formula & space group & case & functional & remark & result \\
\hline
amorphous oxide with a metal composition of In:Ga:Zn = 3:1:2 & - & O atom (bonded to 2 In and 2 Zn; 3.14 Å from the defect) at interstitial H (charge +1; as a hydroxyl; nearest metals In at 2.4 Å, In at 2.6 Å, In at 2.8 Å, In at 2.9 Å and In at 3.4 Å) & HSE06 on r²SCAN geometries & such values missed their lab check; a learned potential made the glass & ¹⁷O NMR quadrupolar coupling parameter C_Q -2.74 MHz \\
a-InGaZnO4 (low density, 5.24 g/cc) & - & Ga atom (bonded to 4 O; 3.97 Å from the defect) at an O vacancy holding two H (charge 0; as two H on metals; the missing O was bonded to 2 In and 2 Zn; nearest metals Zn at 2.1 Å, In at 2.2 Å, Zn at 2.6 Å, In at 3.2 Å and Ga at 3.4 Å) & HSE06 on r²SCAN geometries & such values missed their lab check; a learned potential made the glass; includes a lasting rearrangement of the glass & ⁷¹Ga NMR quadrupolar coupling parameter C_Q 20.8 MHz \\
YAG (YAG) & - & Mo in an interstitial position & r²SCAN with HSE06 band edges & a lower state may be missing; an unsure finite-size correction; such peaks were too low in GaN & vertical emission energy for radiative electron capture by the +4 state 2.44 eV \\
Al/Ir-terminated IrAl(110) with one Ir atom 0.3 Å below the surface replaced by Pt & - & - & BEEF-vdW on rescaled rev-vdW-DF2 geometries & the same calculation in rev-vdW-DF2 missed its lab check on pure metals & energy to replace one iridium atom with platinum using the elemental solids as reservoirs -0.57 eV; ΔE_seg (this site minus the equivalent site at 4.4 Å depth) -0.83 eV \\
Si & Fd-3m & Pb on Si's site at the extrinsic stacking fault on (111), charge 0 & r²SCAN (VASP) & - & QTAIM charge of Pb in the site adjacent to the fault plane -0.1 e; minimum Pb–Si separation for the site nearest the fault plane 2.569 Å; Pb off-site displacement (site nearest the fault plane) 0.00 Å; Bader charge of Pb far from the fault -0.2 e; shortest Pb–Si bond length far from the fault 2.575 Å; off-center displacement of Pb far from the fault 0.00 Å \\
first intermediate in the aqueous cleavage of the Si-Si bond of Si(OH)3-SiH2OH (a cluster model of silicon) by HF2⁻ & - & 3 further explicit waters, etchant at 1 mol/L, associative path; at this point: adduct & B3LYP-D4/C-PCM & - & interatomic distance r(Si-Si) for the bond to the departing group 2.361 Å; new Si–F bond length 1.788 Å; ∠(new ligand–central atom–leaving group) 88 deg \\
monoclinic ZrO2 & P21/c & Te on O's site, on the O site with 4 Zr neighbours at a mean 2.21 Å, net spin 0 μB at charge +4 and 1 μB at charge +3 & r²SCAN & it has rearranged away from the named sites; one charge is never the lowest (negative U) & total mass-weighted distortion ΔQ (+4/+3) 3.57 amu^½ Å; maximum atomic displacement between charge states +4 and +3 0.26 Å \\
CHF3* on hexagonal La2O3(0001) hydroxylated to 10.0 OH per nm² & - & intact molecule, surface coverage 0.83 nm^-2 & r²SCAN+rVV10 & one of several forms of this termination; the surface is metastable, as it has a lower form & deformation energy of the substrate 0.05 eV; deformation energy of the adsorbate 0.01 eV; adsorbate-surface interaction energy E_int at the adsorbed geometry -0.53 eV; nonlocal dispersion contribution to the adsorption energy -0.22 eV; ΔZPE_ads 0.02 eV; highest harmonic wavenumber of the adsorbate 3111 1/cm \\
gaseous W(iPr)F5 & - & name: pentafluoro(isopropyl)tungsten & ωB97X-D3(BJ) & - & vibrational zero-point energy 2.899 eV \\
a-Al2O3 (7.2 OH/nm²) & - & surface Al atom (bonded to 5 O, and to N of the adsorbate; 1.9 Å below the adsorbate-free surface's top heavy atom) beside intact adsorbed NH3, surface concentration Γ = 0.90 nm⁻² & PBEsol ΔSCF on r²SCAN+rVV10 geometries & one small patch, and a learned potential made the glass; the surface is metastable, as it has a lower form & Al 2p3/2 binding energy shift relative to the substrate peak 0.62 eV \\
O(2×2)/Ru(0001) surface with hcp-site O at 1/4 ML coverage & - & C atom (bonded to H, 2 C and Ru; C-C 1.42 to 1.51 Å, C-Ru 2.21 Å; one of 3 alike) of intact adsorbed (benzene)(1,3-cyclohexadiene)ruthenium, surface concentration Γ = 0.99 nm⁻² & r²SCAN on r²SCAN+rVV10 geometries & the hole is probably overscreened in this small cell & Q_Bader of C (final state, incl. core-hole charge) -1.13 e; Bader electrons gained by the adsorbate upon core-hole creation (overestimates the charge transfer) 0.44 \\
a Si dangling bond (backed by three N) near the interface of Si3N4 on the polar faces of GaN & - & 5.1 Å into the amorphous Si3N4 from interface 2, the N face, (000-1), of GaN against Si3N4, total charge 0, reaction: Si• + NH3 → Si-NH2 + H & RPBE + transition-state theory with a kT/h prefactor & one path at one site in one model; the bonds that change differ from those named; the released atom ends up bonded, not free; a carrier stays in the bands, so the reacting atoms have another charge; not checked against measurements & log10 of the zero-point-energy-corrected forward reaction frequency in Hz (s⁻¹) at 125 °C 7.3; log10 of the zero-point-energy-corrected forward reaction frequency in Hz (s⁻¹) at 400 °C 9.8; common logarithm of the zero-point-corrected back-reaction rate in s⁻¹ at 125 °C 7.4; common logarithm of the zero-point-corrected back-reaction rate in s⁻¹ at 400 °C 9.9 \\